Relaxed structures from a DFT study of an In vacancy near the interface of Al2O3 on cation-terminated In0.5Ga0.5As(001)

They can include metastable forms and reference structures, such as a clean host or a free molecule. Learned potentials proposed many of the starting structures, and made any amorphous part.

A periodic cell (Al58As48Ga28H2In27O98, charge +1), relaxed in r2SCAN:
261
Lattice="11.849 0 0 0 11.7451 0 0.4268 0.5867 31.418" pbc="T T T"
In 0.458 0.194 0.037
In 6.586 5.629 0.011
Ga 9.178 3.118 0.119
Ga 2.684 3.403 0.237
O 7.822 10.543 0.191
In 11.516 6.581 0.258
In 6.055 0.04 0.451
Ga 8.971 9.219 0.844
Ga 2.909 9.224 0.871
As 4.441 4.763 1.51
As 7.61 1.826 1.609
As 10.439 4.642 1.733
As 7.598 7.386 1.798
As 1.555 7.522 1.844
As 1.626 1.833 1.878
As 10.592 10.768 1.864
As 4.376 10.671 2.076
Ga 8.723 11.794 2.897
In 5.943 3.288 3.128
Ga 3.114 6.097 3.13
As 11.877 3.112 3.255
Ga 8.971 5.986 3.312
In 5.958 8.898 3.266
In 0.107 9.14 3.389
Ga 2.907 0.384 3.468
As 1.634 4.582 4.5
As 7.583 10.49 4.634
As 4.443 1.811 4.715
As 7.697 4.448 4.743
As 10.313 7.569 4.687
As 4.303 7.556 4.75
As 1.48 10.746 4.908
In 11.403 0.797 6.014
In 6.007 0.261 6.138
In 6.049 6.051 6.136
In 11.928 6.072 6.105
Ga 9.191 2.93 6.228
Ga 2.979 3.175 6.155
Ga 8.988 9.067 6.154
Ga 2.943 9.153 6.203
As 10.319 10.606 7.547
As 1.576 1.715 7.558
As 10.347 4.632 7.622
As 4.359 4.667 7.58
As 1.645 7.579 7.593
As 7.58 7.612 7.585
As 4.404 10.544 7.614
As 7.598 1.677 7.657
Ga 2.993 0.271 9.039
In 11.886 9.096 9.028
Ga 8.941 0.193 9.114
In 5.973 3.206 9.073
In 11.957 3.207 9.135
Ga 3.036 6.143 9.072
Ga 8.962 6.145 9.051
In 5.983 9.061 9.102
As 4.368 1.731 10.521
As 10.324 1.704 10.55
As 7.6 4.689 10.517
As 10.326 7.598 10.529
As 1.635 10.547 10.51
As 1.672 4.724 10.566
As 4.402 7.567 10.556
As 7.58 10.507 10.584
In 6.016 0.309 12.013
Ga 3.028 3.231 11.986
Ga 8.978 3.219 11.987
Ga 2.985 9.046 11.951
Ga 8.948 9.025 12.024
In 11.917 0.253 12.059
In 6.036 6.137 12.065
In 11.922 6.165 12.072
As 4.376 10.507 13.343
As 1.646 1.819 13.462
As 7.612 1.815 13.469
As 4.409 4.65 13.479
As 10.346 4.644 13.521
As 1.656 7.657 13.539
As 10.304 10.477 13.483
As 7.643 7.58 13.568
Ga 3.063 0.279 14.74
Ga 8.984 0.295 14.871
Ga 3.049 6.129 14.921
In 5.982 9.148 14.885
In 5.967 3.196 15.011
In 11.927 3.225 15.091
Ga 9.013 6.063 15.059
In 11.802 9.003 15.069
As 1.607 10.711 16.205
As 4.498 1.467 16.326
As 7.463 10.771 16.296
As 4.498 7.569 16.368
As 10.367 1.583 16.477
As 7.644 4.546 16.526
As 1.771 4.716 16.476
As 10.38 7.438 16.675
Ga 2.906 9.066 17.404
Ga 8.766 9.123 17.492
Ga 3.084 2.919 17.622
In 6.423 6.459 17.789
In 0.433 0.502 18.014
Ga 8.887 2.821 17.996
O 1.537 8.014 18.151
In 6.098 0.401 18.282
In 0.507 6.199 18.302
O 7.386 8.178 18.385
O 1.635 2.138 18.579
O 7.869 1.498 18.925
O 4.356 3.344 18.935
H 9.664 3.705 19.006
O 2.837 10.032 19.084
O 8.774 10.173 19.118
O 3.405 6.041 19.507
O 4.357 0.715 19.599
Al 1.38 8.995 19.591
O 5.754 10.267 19.672
O 0.766 4.641 19.761
Al 4.61 4.851 19.778
O 6.102 5.845 19.787
Al 7.246 9.31 19.758
O 11.531 9.353 19.841
O 11.687 11.78 19.947
Al 1.188 2.971 20.069
Al 10.221 10.655 20.125
Al 4.067 10.8 20.142
O 11.83 6.978 20.475
Al 4.41 2.261 20.573
Al 8.053 1.486 20.747
O 11.506 2.516 20.822
O 6.314 2.216 20.901
Al 3.144 6.831 20.993
O 2.305 8.335 20.952
O 9.616 0.505 21.119
O 2.638 2.945 21.087
Al 0.511 5.531 21.246
O 7.238 8.225 21.197
Al 11.045 8.359 21.342
O 4.796 4.041 21.368
Al 6.244 6.727 21.355
O 9.629 9.562 21.42
O 8.61 3.11 21.499
Al 11.467 0.856 21.626
O 3.232 10.634 21.801
Al 10.34 3.3 21.943
Al 6.755 3.703 21.904
O 7.388 11.941 21.929
O 2.175 5.678 21.994
O 4.598 6.949 21.988
O 4.346 1.219 22.175
O 11.013 4.922 22.231
O 1.29 0.935 22.389
Al 3.12 4.092 22.434
O 6.98 5.453 22.354
O 9.938 7.407 22.479
Al 8.534 8.57 22.5
O 0.38 9.066 22.529
Al 2.199 9.263 22.473
Al 6.028 1.11 22.609
Al 9.021 11.505 22.811
Al 2.917 12.123 22.818
O 10.904 11.461 23.039
O 11.052 2.337 23.257
O 6.57 2.717 23.361
Al 10.339 6.039 23.485
O 1.654 3.76 23.611
O 2.925 8.113 23.643
O 4.209 4.768 23.694
O 8.59 9.977 23.681
Al 1.082 2.075 23.789
Al 3.855 6.575 23.79
O 7.639 7.699 23.84
Al 11.85 10.24 23.821
O 8.874 1.175 23.969
Al 7.347 5.99 24.035
O 1.834 10.345 24.077
O 9.012 5.182 24.242
O 6.203 0.483 24.384
O 2.842 1.302 24.362
O 11.807 6.373 24.445
Al 7.368 1.798 24.611
Al 1.239 5.117 24.733
O 5.309 6.807 24.759
Al 10.358 1.683 24.899
Al 8.213 8.95 25.106
Al 2.446 8.995 25.106
O 12.136 1.461 25.238
Al 5.085 4.704 25.248
O 11.064 9.566 25.244
O 6.854 4.806 25.255
O 2.688 5.943 25.269
O 6.39 9.556 25.409
O 9.509 7.576 25.562
Al 8.582 4.149 25.716
Al 11.449 7.781 25.703
O 10.275 3.358 25.788
Al 3.738 1.492 25.88
Al 5.435 8.165 25.904
Al 6.11 11.241 25.852
O 4.667 3.064 25.977
O 7.863 2.53 26.092
O 1.289 8.327 26.227
O 3.77 8.773 26.235
O 9.794 0.504 26.296
O 1.081 4.317 26.32
O 4.612 11.83 26.552
O 8.632 9.705 26.713
Al 10.328 10.508 26.703
Al 0.789 1.058 26.843
O 4.59 5.383 26.94
Al 2.671 5.121 27.026
O 2.441 1.515 27.131
Al 11.461 3.672 27.083
O 11.18 6.584 27.054
Al 9.416 6.661 27.061
O 6.606 7.493 27.108
O 12.141 11.185 27.071
O 6.981 12.054 27.216
O 8.78 5.042 27.267
Al 8.495 1.27 27.372
Al 2.64 8.116 27.613
Al 4.915 3.686 27.745
O 11.606 2.084 27.88
O 1.967 6.465 27.995
Al 7.671 8.844 28.054
O 3.154 3.831 28.232
Al 5.643 6.352 28.155
O 10.858 9.461 28.23
Al 5.448 12.125 28.348
Al 12.154 6.215 28.439
O 4.2 7.587 28.442
O 4.967 2.116 28.484
O 6.337 4.627 28.509
O 8.901 7.462 28.483
O 6.112 9.728 28.495
O 8.901 2.665 28.554
Al 0.389 10.439 28.633
Al 8.088 4.221 28.734
O 11.775 4.509 28.683
O 1.986 9.547 28.717
Al 3.131 1.978 28.759
O 9.239 12.05 28.855
Al 10.551 1.45 29.205
O 3.749 11.93 29.155
Al 10.036 8.47 29.471
Al 5.22 8.589 29.465
O 8.486 9.495 29.558
O 11.475 7.179 29.685
O 11.76 11.803 29.722
O 6.214 7.131 29.779
Al 3.044 10.513 29.777
Al 8.083 11.147 29.819
O 6.54 12.044 29.843
O 1.776 2.162 29.942
Al 0.686 3.564 29.996
O 8.415 4.743 30.465
O 10.954 2.681 30.582
O 4.194 9.42 30.613
H 4.127 3.214 30.756
O 1.517 4.717 31.032
O 10.497 8.781 31.206
O 2.158 10.864 31.265

A periodic cell (Al58As48Ga28H2In27O98, charge +1), relaxed in r2SCAN:
261
Lattice="11.849 0 0 0 11.7451 0 0.4268 0.5867 31.418" pbc="T T T"
In 6.5 5.69 0.012
O 7.889 10.673 0.13
In 0.505 0.075 0.163
Ga 2.584 3.333 0.325
In 6.082 0.036 0.497
In 10.909 6.5 0.533
Ga 8.935 9.334 0.845
Ga 2.921 9.084 0.909
As 7.702 1.847 1.48
As 4.386 4.759 1.481
As 1.51 7.34 1.72
As 7.495 7.542 1.722
As 10.62 10.725 1.881
As 1.663 1.729 2.013
As 4.399 10.618 2.044
Ga 9.245 6.297 2.91
In 6.041 3.354 2.99
Ga 9.155 0.448 3.095
As 0.122 3.279 3.129
Ga 3.082 6.093 3.131
In 6.024 9.008 3.332
In 0.26 9.077 3.276
Ga 3.104 0.376 3.487
As 7.838 4.72 4.41
As 10.564 1.864 4.638
As 1.731 4.502 4.608
As 10.428 7.631 4.648
As 7.766 10.604 4.556
As 4.641 1.834 4.679
As 4.398 7.517 4.718
As 1.813 10.512 4.798
Ga 9.082 3.301 6.044
In 6.199 6.093 6.017
In 6.171 0.256 6.117
In 0.167 6.1 6.073
Ga 9.063 9.114 6.091
In 0.19 0.27 6.169
Ga 3.185 3.171 6.155
Ga 3.151 9.039 6.23
As 7.759 1.775 7.542
As 4.545 4.689 7.546
As 7.686 7.634 7.546
As 1.791 1.746 7.62
As 10.418 4.688 7.592
As 1.744 7.561 7.602
As 4.537 10.556 7.602
As 10.405 10.558 7.591
In 6.115 3.201 9.039
Ga 3.158 6.125 9.042
Ga 9.052 6.173 9.037
Ga 3.148 0.262 9.073
Ga 9.066 0.292 9.062
In 0.161 3.209 9.082
In 0.138 9.057 9.06
In 6.095 9.066 9.082
As 4.506 1.747 10.522
As 1.762 4.706 10.519
As 7.691 4.705 10.51
As 4.496 7.573 10.537
As 10.408 7.589 10.549
As 1.736 10.545 10.507
As 7.697 10.552 10.524
As 10.424 1.729 10.557
Ga 3.07 9.036 11.942
In 12.008 0.245 12.049
In 6.12 0.297 12.002
Ga 3.111 3.225 11.964
Ga 9.053 3.241 11.985
Ga 9.026 9.051 12
In 0.166 6.138 12.055
In 6.111 6.136 12.051
As 4.454 10.507 13.329
As 1.721 1.822 13.453
As 7.686 1.82 13.465
As 10.419 4.649 13.522
As 4.473 4.653 13.469
As 1.725 7.649 13.527
As 7.708 7.596 13.548
As 10.373 10.488 13.474
Ga 3.127 12.015 14.727
Ga 9.036 0.29 14.865
Ga 3.103 6.12 14.916
In 6.032 9.133 14.88
In 6.02 3.188 15.002
Ga 9.07 6.076 15.045
In 11.977 3.21 15.086
In 11.854 8.989 15.052
As 1.654 10.705 16.187
As 4.529 1.475 16.328
As 7.495 10.775 16.284
As 4.534 7.565 16.371
As 10.398 1.582 16.48
As 7.695 4.545 16.514
As 1.81 4.71 16.471
As 10.419 7.444 16.671
Ga 2.932 9.058 17.405
Ga 8.78 9.116 17.479
Ga 3.091 2.907 17.628
In 6.448 6.433 17.786
In 0.452 0.48 17.996
Ga 8.903 2.81 18.002
O 1.552 8.013 18.143
In 6.103 0.393 18.276
In 0.542 6.184 18.297
O 7.405 8.16 18.375
O 1.634 2.125 18.582
O 7.859 1.505 18.935
O 4.352 3.335 18.947
H 9.676 3.68 19.028
O 2.836 10.035 19.084
O 8.759 10.175 19.103
O 3.359 6.019 19.51
O 4.363 0.711 19.615
Al 1.376 8.999 19.577
Al 7.242 9.296 19.741
O 5.75 10.256 19.661
O 0.733 4.619 19.762
Al 4.584 4.847 19.785
O 6.072 5.843 19.784
O 11.524 9.346 19.823
O 11.664 11.774 19.929
Al 1.168 2.953 20.07
Al 10.203 10.641 20.108
Al 4.064 10.796 20.145
O 11.813 6.964 20.462
Al 4.403 2.258 20.583
Al 8.031 1.49 20.756
O 6.3 2.225 20.923
O 11.493 2.503 20.854
O 2.285 8.335 20.945
Al 3.105 6.821 20.992
O 9.592 0.496 21.118
O 2.617 2.925 21.09
Al 0.472 5.516 21.243
O 7.212 8.216 21.186
Al 11.028 8.343 21.322
O 4.763 4.04 21.381
Al 6.211 6.722 21.352
O 9.612 9.536 21.39
O 8.592 3.106 21.52
Al 11.448 0.826 21.602
O 3.212 10.637 21.804
Al 6.741 3.702 21.928
Al 10.318 3.292 21.965
O 2.136 5.668 21.997
O 4.561 6.93 21.98
O 7.369 11.955 21.954
O 4.333 1.224 22.196
O 10.978 4.921 22.241
O 1.259 0.925 22.391
Al 3.086 4.08 22.431
O 6.94 5.453 22.365
O 9.915 7.399 22.47
Al 8.516 8.561 22.48
O 0.353 9.06 22.51
Al 2.173 9.263 22.467
Al 6.012 1.115 22.645
Al 8.996 11.518 22.821
Al 2.896 12.128 22.818
O 10.878 11.457 23.031
O 11.011 2.366 23.308
O 6.559 2.719 23.395
Al 10.282 6.035 23.491
O 1.617 3.745 23.604
O 2.895 8.107 23.629
O 4.155 4.747 23.712
O 8.571 9.973 23.657
Al 1.03 2.067 23.782
Al 3.805 6.557 23.791
O 7.621 7.697 23.83
Al 11.812 10.22 23.807
O 8.848 1.17 24.009
Al 7.252 6.004 24.056
O 1.788 10.321 24.085
O 8.95 5.183 24.253
O 6.185 0.491 24.43
O 2.811 1.274 24.377
O 11.738 6.356 24.473
Al 7.346 1.801 24.66
Al 1.185 5.11 24.712
O 5.297 6.809 24.708
Al 10.322 1.685 24.937
Al 8.18 8.948 25.078
Al 2.394 8.959 25.1
O 12.099 1.422 25.227
O 2.605 5.974 25.242
O 11.019 9.548 25.228
Al 5.026 4.649 25.255
O 6.792 4.789 25.268
O 6.356 9.561 25.38
O 9.472 7.572 25.576
Al 8.538 4.166 25.719
Al 11.399 7.756 25.737
Al 3.719 1.452 25.892
O 10.231 3.351 25.865
Al 5.39 8.173 25.851
Al 6.111 11.232 25.897
O 4.626 3.027 25.993
O 7.848 2.543 26.149
O 1.236 8.32 26.243
O 3.722 8.726 26.221
O 9.751 0.51 26.346
O 1.045 4.292 26.295
O 4.606 11.813 26.583
O 8.576 9.719 26.674
Al 10.28 10.484 26.671
Al 0.795 0.986 26.796
O 4.452 5.373 26.891
Al 2.567 5.116 27.035
O 2.418 1.464 27.135
Al 11.478 3.627 27.107
O 11.122 6.581 27.125
Al 9.363 6.683 27.083
O 6.507 7.495 27.082
O 12.1 11.134 27.064
O 8.669 5.081 27.256
O 6.979 12.057 27.27
Al 8.456 1.317 27.443
Al 2.586 8.068 27.609
O 11.61 2.002 27.847
Al 4.777 3.673 27.757
O 1.857 6.446 28.028
Al 7.58 8.88 28.017
Al 5.495 6.389 28.123
O 3.037 3.804 28.241
O 10.82 9.378 28.177
O 5.999 9.749 28.42
Al 5.398 12.107 28.385
O 4.883 2.106 28.505
O 6.111 4.701 28.506
O 8.782 7.49 28.475
O 4.115 7.564 28.459
Al 12.049 6.194 28.561
Al 0.412 10.27 28.563
Al 7.828 4.444 28.687
O 11.738 4.447 28.706
O 2.003 9.477 28.719
Al 3.054 1.931 28.794
O 8.43 2.786 28.807
O 9.284 12.21 28.911
Al 10.876 1.139 29.217
O 3.69 11.901 29.179
Al 5.17 8.598 29.435
O 8.43 9.596 29.449
Al 9.938 8.476 29.462
O 6.18 7.169 29.733
O 11.91 11.562 29.741
O 11.261 7.065 29.824
Al 3.013 10.476 29.822
Al 8.084 11.235 29.796
O 6.507 12.052 29.856
O 1.654 2.061 29.954
Al 0.574 3.48 30.058
O 10.846 2.504 30.44
O 8.265 4.85 30.387
O 4.197 9.399 30.621
Ga 9.005 3.08 30.657
H 3.978 3.128 30.799
O 10.384 8.895 31.148
O 1.37 4.561 31.166
O 2.199 10.792 31.345

A periodic cell (Al58As48Ga28H2In27O98, charge +1), relaxed in r2SCAN:
261
Lattice="11.849 0 0 0 11.7451 0 0.4268 0.5867 31.418" pbc="T T T"
In 0.409 0.18 0.067
Ga 9.187 3.247 0.116
O 7.943 10.65 0.123
In 11.33 6.527 0.27
Ga 2.594 3.36 0.382
In 6.209 0.131 0.456
Ga 9.027 9.321 0.825
Ga 2.934 9.245 0.867
As 4.509 4.777 1.439
As 7.729 1.882 1.658
As 7.588 7.517 1.734
As 10.424 4.618 1.759
As 1.563 7.475 1.771
As 10.641 10.78 1.895
As 4.475 10.692 1.983
As 1.596 1.854 2.132
Ga 3.538 6.513 2.791
In 5.992 3.293 3.103
Ga 8.942 6.013 3.124
Ga 9.198 0.498 3.167
In 0.2 9.128 3.34
In 6.115 9.081 3.261
Ga 3.1 0.395 3.389
As 0.679 3.307 3.919
As 10.303 7.588 4.579
As 7.776 10.633 4.61
As 4.527 1.81 4.73
As 10.602 1.902 4.746
As 7.608 4.645 4.684
As 4.465 7.639 4.729
As 1.764 10.587 4.795
Ga 2.681 2.983 5.898
In 6.098 0.241 6.136
Ga 9.027 3.23 6.138
Ga 8.958 9.046 6.118
In 5.976 6.027 6.189
Ga 3.081 9.106 6.19
In 11.92 0.201 6.269
In 11.707 6.331 6.331
As 4.2 4.545 7.437
As 7.67 1.735 7.604
As 1.734 7.576 7.606
As 7.584 7.575 7.593
As 4.488 10.528 7.632
As 10.29 10.463 7.643
As 1.687 1.639 7.713
As 10.342 4.622 7.691
In 5.924 3.194 8.964
Ga 3.074 6.042 9.049
Ga 3.097 0.205 9.129
Ga 8.973 0.238 9.11
Ga 8.945 6.142 9.105
In 6.027 9.033 9.128
In 11.919 9.026 9.112
In 11.966 3.144 9.161
As 4.437 1.721 10.55
As 7.557 4.642 10.495
As 4.415 7.516 10.537
As 10.339 1.679 10.591
As 1.679 4.687 10.571
As 10.339 7.546 10.587
As 1.679 10.496 10.553
As 7.618 10.515 10.577
In 6.057 0.285 12.039
Ga 3.048 3.203 11.991
Ga 8.957 3.203 11.989
Ga 3.012 8.98 11.971
Ga 8.967 9.023 12.036
In 6.042 6.109 12.067
In 11.94 6.109 12.11
In 11.945 11.959 12.083
As 4.394 10.475 13.341
As 1.666 1.797 13.47
As 7.628 1.797 13.498
As 4.417 4.628 13.49
As 10.336 4.607 13.534
As 10.319 10.457 13.504
As 1.668 7.619 13.561
As 7.648 7.564 13.562
Ga 3.079 11.994 14.742
Ga 3.059 6.099 14.94
In 5.991 9.124 14.895
Ga 8.998 12.021 14.891
In 5.969 3.177 15.027
In 11.928 3.192 15.101
Ga 9.015 6.05 15.063
In 11.814 8.976 15.086
As 1.614 10.695 16.208
As 4.495 1.449 16.335
As 7.46 10.758 16.299
As 4.501 7.55 16.38
As 10.374 1.559 16.498
As 7.647 4.535 16.531
As 1.765 4.695 16.482
As 10.377 7.421 16.684
Ga 2.909 9.051 17.413
Ga 8.764 9.114 17.498
Ga 3.076 2.902 17.63
In 6.426 6.444 17.8
In 0.441 0.477 18.031
Ga 8.885 2.809 18.003
O 1.529 8.006 18.148
In 6.088 0.392 18.293
In 0.51 6.187 18.31
O 7.382 8.17 18.388
O 1.627 2.125 18.587
O 7.856 1.494 18.926
O 4.344 3.339 18.938
H 9.664 3.696 19.009
O 2.825 10.026 19.086
O 8.761 10.173 19.116
O 3.381 6.034 19.508
O 4.341 0.711 19.603
Al 1.363 8.987 19.589
O 5.742 10.264 19.667
O 0.75 4.632 19.765
Al 4.59 4.847 19.783
O 6.082 5.84 19.791
Al 7.236 9.307 19.758
O 11.512 9.345 19.827
O 11.681 11.771 19.961
Al 1.173 2.962 20.074
Al 10.207 10.653 20.127
Al 4.051 10.796 20.147
O 11.819 6.972 20.47
Al 4.393 2.255 20.58
Al 8.034 1.485 20.75
O 11.488 2.511 20.819
O 6.295 2.215 20.898
O 2.288 8.331 20.949
Al 3.125 6.826 20.996
O 9.597 0.502 21.114
O 2.622 2.942 21.091
O 7.22 8.223 21.194
Al 0.492 5.525 21.251
Al 11.028 8.353 21.335
O 4.776 4.038 21.373
Al 6.223 6.726 21.36
O 9.614 9.554 21.412
O 8.591 3.11 21.496
Al 11.451 0.857 21.635
O 3.217 10.629 21.802
Al 10.32 3.297 21.94
Al 6.733 3.703 21.906
O 7.367 11.939 21.925
O 2.155 5.673 21.995
O 4.578 6.945 21.989
O 4.327 1.211 22.179
O 10.99 4.92 22.23
O 1.276 0.935 22.394
Al 3.101 4.09 22.44
O 6.956 5.452 22.357
O 9.921 7.403 22.472
Al 8.519 8.567 22.497
O 0.362 9.067 22.519
Al 2.181 9.259 22.47
Al 6.008 1.103 22.615
Al 9.001 11.508 22.81
Al 2.899 12.113 22.831
O 10.884 11.459 23.035
O 11.039 2.334 23.25
O 6.545 2.714 23.36
Al 10.314 6.038 23.485
O 1.636 3.761 23.614
O 2.902 8.111 23.641
O 4.188 4.763 23.702
O 8.572 9.978 23.671
Al 1.071 2.075 23.794
Al 3.829 6.571 23.803
O 7.62 7.701 23.834
Al 11.83 10.238 23.815
O 8.858 1.188 23.952
Al 7.308 5.996 24.04
O 1.816 10.347 24.069
O 8.982 5.187 24.237
O 6.191 0.48 24.386
O 2.825 1.299 24.372
O 11.784 6.371 24.442
Al 7.353 1.798 24.606
Al 1.218 5.119 24.738
O 5.292 6.815 24.753
Al 10.343 1.691 24.893
Al 2.421 8.995 25.103
Al 8.188 8.955 25.098
O 12.12 1.471 25.24
O 11.043 9.567 25.235
Al 5.059 4.685 25.257
O 6.826 4.803 25.255
O 2.664 5.951 25.267
O 6.366 9.562 25.397
O 9.488 7.581 25.558
Al 8.564 4.153 25.707
Al 11.423 7.781 25.702
O 10.263 3.368 25.786
Al 3.712 1.486 25.898
Al 5.407 8.175 25.897
Al 6.092 11.244 25.86
O 4.64 3.055 25.993
O 7.851 2.535 26.079
O 1.263 8.33 26.225
O 3.743 8.779 26.23
O 9.774 0.51 26.266
O 1.068 4.316 26.324
O 4.595 11.831 26.56
O 8.604 9.716 26.698
Al 10.304 10.519 26.691
Al 0.766 1.065 26.847
O 4.552 5.376 26.939
Al 2.644 5.119 27.043
O 11.156 6.572 27.047
Al 11.446 3.68 27.091
Al 9.392 6.664 27.056
O 6.577 7.498 27.096
O 12.117 11.191 27.064
O 2.417 1.514 27.153
O 6.967 12.066 27.214
O 8.752 5.048 27.254
Al 8.485 1.278 27.355
Al 2.611 8.121 27.612
Al 4.882 3.682 27.762
O 11.589 2.091 27.884
O 1.938 6.472 27.997
Al 7.636 8.855 28.036
Al 5.614 6.356 28.144
O 10.829 9.469 28.207
O 3.124 3.827 28.263
Al 12.125 6.221 28.443
O 4.174 7.589 28.429
Al 5.439 12.121 28.365
O 4.945 2.115 28.511
O 8.872 2.667 28.545
O 6.304 4.631 28.494
O 8.87 7.475 28.469
O 6.068 9.748 28.458
Al 12.207 10.445 28.628
Al 8.053 4.221 28.711
O 11.776 4.509 28.695
O 1.954 9.555 28.721
Al 3.11 1.964 28.789
O 9.251 12.05 28.802
Al 10.534 1.465 29.213
O 3.731 11.926 29.157
Al 10.005 8.49 29.45
Al 5.194 8.604 29.441
O 8.442 9.505 29.538
O 11.424 7.189 29.668
O 11.742 11.806 29.721
O 6.195 7.153 29.754
Al 3.014 10.518 29.781
Al 8.095 11.171 29.781
O 6.546 12.049 29.848
O 1.763 2.144 30.009
Al 0.667 3.558 30.026
O 8.383 4.781 30.41
O 10.929 2.695 30.583
O 4.169 9.417 30.596
H 4.067 3.109 30.986
O 1.494 4.689 31.079
O 10.498 8.844 31.167
O 2.173 10.895 31.292
In 7.104 6.286 31.372
